OH adsorbate on the clean (111) surface of rhodium, intact molecule, surface coverage 1.01 nm^-2 by rev-vdW-DF2 -> shortest bond from adsorbate O to surface Rh 2.14 Å